Compound  Symmetry  Functional  Lowest optical phonon frequency ω_opt(Γ) [cm⁻¹]  Highest Γ-point phonon frequency including LO–TO splitting [cm⁻¹]
LiSc(SO4)2  P-4  r2SCAN+rVV10  -18  1326